Simulation summary

lanthanum cobalt nitride (La2CoN3) (Immm, No. 71) by r²SCAN → reflectance (450 nm) 29 %, reflectance (550 nm) 29 %, reflectance (633 nm) 30 %, reflectance (650 nm) 30 %
yttrium zinc telluride (Y2ZnTe) (R-3m, No. 166) by r²SCAN+rVV10 → states at the Fermi level per eV per atom of its element (Y 4d) 0.95, states at the Fermi level per eV per atom of its element (Zn 3d) 0.012, states at the Fermi level per eV per atom of its element (Te 5s) 0.010, states at the Fermi level per eV per atom of its element (Te 5p) 0.10
intermetallic ScNbFe4 (F-43m, No. 216) by r²SCAN → mean Bader basin volume (Sc) 10.3 Å³, mean Bader basin volume (Nb) 16.6 Å³, mean Bader basin volume (Fe) 14.4 Å³
Li8N2Se (I41md, No. 109) by GW (G₀W₀@r²SCAN) → calculated least direct gap 3.60 eV, quasiparticle weight at valence top 0.75, quasiparticle weight at conduction bottom 0.80, calculated band gap with spin-orbit coupling 3.59 eV, calculated least direct gap with spin-orbit coupling 3.59 eV
thallium mercury gallium fluoride (TlHgGaF6) (P312, No. 149) by r²SCAN → volume 17.8 Å³/atom
calcium neptunium sulfide (Ca2NpS4) (Pbam, No. 55) by r²SCAN → effective density of valence states at 300 K 6.7e+19 per cm³, distance to the next valence band of its spin 0.14 eV, distance to the valence top of the other spin 0.86 eV
RaNaPO4 (P3m1, No. 156) by r²SCAN → electron density of states mass 0.45 m_e, effective density of conduction states at 300 K 7.5e+18 per cm³, distance to the next conduction band 1.89 eV, hole mass 3.4 m_e, hole density of states mass 5.2 m_e, effective density of valence states at 300 K 3e+20 per cm³
calcium bismuth osmium oxide (CaBiOsO6) (P-31c, No. 163) by r²SCAN → site moments (Os) 0.53 μB